Computed values

CeHg (Pm-3m), (110) surface, 8.0 Å thin film by PBEsol → magnetic moment 0.7 μB/atom
Fe3Ni8 (C2/m), (110) surface, 9.5 Å thin film by PBEsol → magnetic moment 1.2 μB/atom
Fe2Co3PtNi2 (Cmmm) by AM05+SOC → magnetic moment 1.5 μB/atom
Sr2FeO3 (Immm) by r2SCAN → magnetic moment 0.7 μB/atom
VCrFe2 (F-43m) by r2SCAN+SOC (remark: doubtful) → magnetic moment 0.7 μB/atom
Zr2Co2Au (P4/mbm), (100) surface, 3.4 Å thin film by r2SCAN → magnetic moment 0.2 μB/atom
Hf2VPt (P4/mmm), (110) surface, 9.2 Å thin film by BLYP → magnetic moment 0.4 μB/atom
TaVMn2Co4 (P4/mmm) by PBEsol → magnetic moment 1.4 μB/atom
Cr5Al (Cmmm), (100) surface, 8.2 Å film by BLYP (remark: doubtful) → magnetic moment 0.4 μB/atom
LiCrCoIO6 (R3) by HSE06 → magnetic moment 0.3 μB/atom
Pt4Co3NiGa4 (P-1) by r2SCAN → magnetic moment 0.4 μB/atom
PtNi2Cu3 (P-6m2), (11-20) surface, 3.9 Å thin film by HSE06 → magnetic moment 0.4 μB/atom
Ti3VIn2 (Amm2) by AM05 → magnetic moment 0.1 μB/atom
FePd2O6 (P-31m) by r2SCAN+rVV10 (remark: doubtful) → magnetic moment 0.4 μB/atom
CsMnBiCl6 (P312), (11-20) surface, 13.7 Å film by HSE06 → magnetic moment 0.6 μB/atom
PdNiCu2 (R-3m) by HSEsol → magnetic moment 0.3 μB/atom